DFT results

* α-GaN, B-N pair (B_Ga–Nᵢ), charge +1, Cs symmetry: PBEsol at r2SCAN's lattice N–N bond length at the defect 1.273 angstrom, mean separation of the defect's boron atom from 4 neighbouring nitrogen atoms 1.617 angstrom